First-principles data

crystal; space group; case; theory; remark; result
bare Ru(0001); -; "C atom (in C7H9Ru; bonded to 3 C and Ru) of the adsorbed product of the step Ru(EtCp)2 → Ru(EtCp)* + EtCp*, coverage 0.99 per nm²"; RPBE ΔSCF on r2SCAN+rVV10 geometries; "its lab check passed, but had no case like this; the product may have lower forms"; C 1s core-level binding energy (CLBE, Fermi-level reference, aligned to one measured peak) 284.54 eV
gaseous BMe3(SMe2); -; name: (dimethyl sulfide)trimethylboron; CCSD(T)//ωB97X-D3(BJ); not checked against measurements; "vertical ionization energy 9.58 eV; adiabatic ionisation potential (AIP) 8.51 eV"
CH2CHNH2* dissociation to CHCHNH2* and H* on NiSi(010) with mixed Ni/Si termination (indexed with b < a < c); -; -; r2SCAN+rVV10//rev-vdW-DF2; not checked against measurements; energy of reaction with all species adsorbed separately 0.52 eV
Ga-doped polar orthorhombic ZrO2 (Pca2₁) with Ga on 6.25% of cation sites and charge-compensating vacancies on 1.56% of O sites; -; clamped to the polar phase's (001) plane at +1% biaxial strain, in its own lowest orientation, one quasi-random Zr30Ga2O63 cell; LDA; not checked against measurements; relative energy with respect to the ferroelectric Pca2_1 film -4.0 meV per formula unit
polar orthorhombic (Pca21) Hf0.5Zr0.5O2 with Si on 3.12% of the cation sites and Ce on 3.12% of the cation sites; -; stress-free, one quasi-random Hf15Zr15SiCeO64 cell, single domain, axis 1 the long one and 3 along the polarization as counted from fluorite; LDA; not checked against measurements; "piezoelectric strain coefficient d33 -3.0 pm/V; piezoelectric strain coefficient d31 -0.8 pm/V; piezoelectric strain coefficient d32 -2.5 pm/V; piezoelectric strain coefficient d15 -0.8 pm/V; piezoelectric strain coefficient d24 9.1 pm/V; effective piezoelectric coefficient d33,f of a clamped film along c -4.21 pm/V"
solid Cr(C11H14)(CO)3 (C11H14 has SMILES CC1Cc2ccccc2C1C); -; molecular crystal, space group P212121, 4 formula units per primitive cell; rev-vdW-DF2; -; "average Cr–C bond length 2.092 Å; shortest intermolecular d(O···H) 2.39 Å; shortest intermolecular d(C···H) 2.67 Å; minimum intermolecular C–C distance 3.43 Å; shortest intermolecular d(Cr···O) 4.27 Å"
the reaction Ti(N(CH3)2)2(NH3)(Cp)* → Ti(HN(CH3)2)(N(CH3)2)(NH2)(Cp)* on N/Ti-terminated TiN(100); -; -; rev-vdW-DF2; this method puts whole depositions too far uphill; energy of reaction with all species adsorbed separately -0.12 eV
a Si vacancy near the interface of Si2N2O on Si(001); -; 5.0 Å into the Si from interface 2, at a site bonded to 4 Si, Fermi level at the VBM of Si, against Si; r2SCAN; "one site in one model; its rebonding leaves an atom further out short of a bond; not converged with the cell's size; not checked against measurements"; formation energy (q = +2) 3.63 eV
α-aluminum(III) oxide; -; Zr substituting for Al next to Si substituting for Al (ZrAl–SiAl), charge +1, spin 1/2, about C1 symmetry, nucleus: Al with 6 O at 1.84 to 1.98 Å, 3.66 Å from the atom with the most spin; PBEsol on HSE06 geometries; this charge is never the stable one; integrated spin magnetization in the atom's Voronoi volume 0.003 electrons
amorphous In-Ga-Zn oxide (In:Ga:Zn = 2:3:1); -; "O atom (neighbours Ga at 1.89 Å (which has 5 O), Zn at 2.11 Å (4 O), In at 2.11 Å (4 O), Zn at 2.13 Å (4 O); 3.5 Å from the defect) at an O vacancy holding one H (charge 0; as H on metal; the missing O was bonded to 1 In, 1 Ga and 1 Zn; nearest metals Ga at 1.9 Å, Zn at 2.0 Å, In at 2.1 Å, In at 3.2 Å and In at 3.2 Å)"; HSE06 on r2SCAN geometries; "a learned potential made the glass; it may ionize in a larger cell; this form is never the stable one in HSE06"; "s-channel spin population in the atom's projector augmented-wave sphere 0.005 electrons; p-projected spin density integrated over the atomic PAW sphere 0.048 electrons"
hydrogenated amorphous silicon, with 10% H (modelled as H12Si108); -; reaction Si-Si + H2S → Si-SH + H-Si of one molecule with one Si-Si bond, at one 2.45 Å bond picked for a low product, with the attacked Si bonded to 1 H and 3 Si, and the leaving Si to 4 Si at angles of 109°, 119° and 122° to the bond; r2SCAN+rVV10; "a learned potential made the glass; some cells of the glass have a lower form"; ZPE correction to the energy of the unreacted molecule next to the bond (relative to the free gas and bare glass) 0.04 eV
P migration along the Σ9 (221)[1-10] symmetrical tilt grain boundary in fcc Rh; -; -; r2SCAN; this method missed its lab check; "Q = E_f + E_m along [1-10] (E_f = 0 if no defect must form) 0.77 eV; Q = E_f + E_m along [11-4] (E_f = 0 if no defect must form) 2.94 eV"
fluorinated monoclinic HfO2(001), with 7.6 bridging F per nm²; -; B atom (bonded to 3 F, and to O of the surface) of intact adsorbed BF3, coverage 0.95 per nm²; PBEsol ΔSCF on r2SCAN+rVV10 geometries; "its lab check passed, but had no case like this; one of several forms of this termination; the surface is metastable, as it has a lower form"; B 1s BE (vs. E_vac of the adsorbate-free surface, one-point calibration to experiment) 200.05 eV
wurtzite cadmium monosulfide; No. 186; Bi substituting for S (BiS); HSE06; not checked against measurements; "ZPL (h⁺ capture at q = -1) 1.45 eV; lattice reorganization energy λ (h⁺ capture, initial q = -1) 0.38 eV; mean energy of the phonons coupled to hole capture by a centre of charge -1 22 meV; lower limit of the Huang-Rhys parameter for hole capture at q = -1 17.5; classical barrier height E_b for nonradiative h⁺ capture at q = -1 0.74 eV; emission peak energy for radiative hole capture in charge state -1 1.07 eV"
periodic bulk crystal of NiF2; P42/mnm; etch reaction NiF2(s) + HNMe2(g) → NiF(NMe2)(g) + HF(g); rev-vdW-DF2//r2SCAN+rVV10; only r2SCAN+rVV10 has a lab check's verdict; energy change of the overall reaction per etched atom 2.44 eV
zinc metal; No. 194; cleavage fracture on (11-20) planes; r2SCAN; "this method missed its lab check; may depend on the slab's thickness; leaves out plastic flow and lattice trapping"; "Griffith fracture toughness K_Ic (min. over crack front orientations) 0.455 MPa m^0.5; Griffith K_Ic for the toughest crack-front direction 0.559 MPa m^0.5"
ordered Mg0.125Zn0.875Se; No. 216; P in an interstitial position (P_{i}), an ordered alloy; HSE06; "a lower state may be missing; this method missed its lab check on levels"; "ZPL (h⁺ capture at q = 0) 1.41 eV; lattice reorganization energy λ (h⁺ capture, initial q = 0) 1.08 eV"
amorphous In-Ga oxide (In:Ga = 1:2); -; O atom (neighbours Ga at 1.96 Å (which has 5 O), Ga at 2.02 Å (5 O), In at 2.14 Å (5 O), Ga at 2.24 Å (6 O)), defect-free, quenched sample 1, 1 eV broadening, energy scale calibrated to ZnO's measured peak; r2SCAN with half a core hole; "not checked against measurements; a learned potential made the glass"; "X-ray absorption cross-section σ at O K-edge peak 1 of 3 1.48 Mb; O K-edge XAS intensity at the top of peak 2 of 3 (as a cross section) 0.89 Mb; maximum cross-section of the 3rd of 3 peaks in the O K-edge absorption spectrum 0.50 Mb"
rutile germanium(IV) oxide; -; Cr substituting for Ge (CrGe), charge -1, spin 3/2, about D2h symmetry; PBEsol on HSE06 geometries; -; "combined contribution of all chromium atoms to the net spin magnetisation 2.71 electrons; combined contribution of all germanium atoms to the net spin magnetisation 0.05 electrons; combined contribution of all oxygen atoms to the net spin magnetisation 0.24 electrons"
zinc-blende ZnSe; No. 216; B substituting for Se (BSe), charge -1, 2 unpaired electrons, no free-carrier scattering, 1e20 defects/cm³; PBEsol (partly with r2SCAN force constants) + T-matrix and Boltzmann transport; "the same calculation in r2SCAN missed its lab check on dopants that give free carriers; leaves out scattering by the defect's spin or reorientation; from a small supercell, whose images affect the defect strongly"; "mean phonon-defect scattering rate τ⁻¹ at 0.5 THz from the mass perturbation V_M alone 0.020 ns⁻¹; mean phonon-defect scattering rate τ⁻¹ at 1 THz from the mass perturbation V_M alone 0.36 ns⁻¹; mean phonon-defect scattering rate τ⁻¹ at 1.5 THz from the mass perturbation V_M alone 2.3 ns⁻¹; mean phonon-defect scattering rate τ⁻¹ at 2 THz from the mass perturbation V_M alone 11 ns⁻¹; mean phonon-defect scattering rate τ⁻¹ at 3 THz from the mass perturbation V_M alone 28 ns⁻¹"
diamond cubic Si; Fd-3m; Au on Si's site next to Sb on Si's site, charge 0, spin 1, about C3v symmetry, nucleus: Si with 3 Si at 2.33 to 2.35 Å and 1 Sb at 2.53 Å, 4.17 Å from the atom with the most spin, mean of 3 alike; HSE06; "the ground state is unsure; the isotropic part lacks core polarization"; "²⁹Si A-tensor principal component of least magnitude -0.95 MHz; median-magnitude eigenvalue of A(²⁹Si) -0.99 MHz; ²⁹Si HF tensor principal value A_ii (largest in magnitude) -4.53 MHz"
surface reaction CH3N(CH3)CHCH_ads → N(CH3)2_ads + C2H2_ads on NiAl(100), Al termination; -; -; harmonic transition-state theory on optB88-vdW//rev-vdW-DF2; the same calculation in rev-vdW-DF2 missed its lab check on barriers; "log10 of the forward rate constant in s⁻¹ at 200 °C 10.1; log10 of the forward rate constant in s⁻¹ at 300 °C 10.9; log10 of the forward rate constant in s⁻¹ at 400 °C 11.5; log10 of the reverse rate constant in s⁻¹ at 300 °C, per site at unit coverages 4.6"
bare Ni(111); -; ordered monolayer of the alcohol C8H18O (R-OH → RO* + ½ H2, R = octyl), 3.85 molecules per nm², 1 per cell; optB88-vdW on rev-vdW-DF2 geometries; "not checked against measurements; noisy by about 0.05 eV"; substrate work function before coating 5.39 eV
the reaction Al(N(CH3)2)2Cl* → Al(N(CH3)2)Cl* + N(CH3)2* on Al-terminated D023-ZrAl3(110); -; -; harmonic transition-state theory on optB88-vdW//rev-vdW-DF2; the same calculation in rev-vdW-DF2 missed its lab check on barriers; "log10 of the forward rate constant in s⁻¹ at 200 °C 6.1; log10 of the forward rate constant in s⁻¹ at 300 °C 7.4; log10 of the forward rate constant in s⁻¹ at 400 °C 8.3; log10 of the reverse rate constant in s⁻¹ at 300 °C, per site at unit coverages 4.2; log10 of the reactive sticking coefficient at 300 °C 0.0"
non-crystalline In-Ga oxide of metal composition In:Ga = 1:1; -; "Ga atom (bonded to 5 O; 3.22 Å from the defect) at an O vacancy (charge +2; the missing O was bonded to 2 In and 1 Ga; nearest metals In at 2.1 Å, In at 2.7 Å, Ga at 3.0 Å, Ga at 3.0 Å and Ga at 3.2 Å)"; r2SCAN; "such values missed their lab check; a learned potential made the glass; includes a lasting rearrangement of the glass"; "gallium-71 quadrupolar coupling C_Q -12.9 MHz; EFG tensor asymmetry 0.65"
clean InP(110) surface; -; N atom (bonded to 2 C and Hf, and to In of the surface) of intact adsorbed HfCp(NMe2)3, coverage 0.68 per nm²; PBEsol ΔSCF on r2SCAN+rVV10 geometries; not checked against measurements; core-level shift of N 1s, referenced to N bonded to 2 C and Hf in isolated HfCp(NMe2)3, mean of 3 such atoms 0.36 eV
isolated Mg adatom at a close-packed step edge of Ag(100); -; -; r2SCAN+rVV10; this method missed its lab check on metal adatoms; step-foot adsorption energy, E_ads = E(slab+atom) − E(slab) − E(atom) -2.124 eV
indium monoarsenide; No. 216; under a constant hydrostatic pressure of 4 GPa, in tension along [111], other stresses relaxed, stress and strain counted from the hydrostatic state; r2SCAN; -; true axial stress σ_t under 25% tensile strain 14.3 GPa
uncovered, distorted (100) face of TaN in its cubic phase; -; "surface Ta atom (bonded to 5 N, and to N of the adsorbate; 0.5 Å below the adsorbate-free surface's top heavy atom; one of 3 alike) beside intact adsorbed Hf(NEtMe)4, coverage 0.65 per nm²"; RPBE ΔSCF on r2SCAN+rVV10 geometries; "its lab check passed, but had no case like this; the thin slab distorts; the surface is metastable, as it has a lower form; the slab is probably too thin, so it may be 0.4 eV off; its calibration, in a metal, may not carry over"; Ta 4f7/2 core-level binding energy (CLBE, Fermi-level reference, aligned to one measured peak) 23.82 eV
amorphous In2O3; -; "O atom (bonded to 3 In; 3.91 Å from the defect) at interstitial H (charge -1; as a hydroxyl; nearest metals In at 2.6 Å, In at 2.7 Å, In at 2.8 Å, In at 3.5 Å and In at 3.6 Å)"; LAK on r2SCAN geometries; "such values missed their lab check; a learned potential made the glass; the structure isn't a minimum in HSE06; it may ionize in a larger cell; metals trap two of the electrons, and in HSE06 such forms are almost never as stable as charge +1; includes a lasting rearrangement of the glass"; C_Q(¹⁷O) 5.29 MHz
a Ga dangling bond (backed by three N) with added NH2 near the interface of SiO2 on the polar faces of Al0.25Ga0.75N; -; 0.6 Å into the Al0.25Ga0.75N from interface 1, the metal face, (0001), of Al0.25Ga0.75N against SiO2; r2SCAN; "one site in one model; the site was built around H, so may be tight; a lower structure may be missing; the passivant also bonds to other atoms; its depth differs with its charge; not checked against measurements"; "passivation energy with atoms taken from or released to N2 and H2 molecules, E_F at mid-gap of Al0.25Ga0.75N (negative exothermic) -1.43 eV; passivation ΔE (exothermic negative) for reaction with NH3 giving off 1/2 H2, Fermi level at gap center of Al0.25Ga0.75N -0.44 eV"
wurtzite AlN alloyed with Be and Si at 25% and 25% of the cation sites, respectively; -; stress-free, one quasi-random Al24Be12Si12N48 cell; HSE06 on r2SCAN+rVV10 geometries; this method missed its lab check; calculated band gap E_g (counting any defect levels) 5.13 eV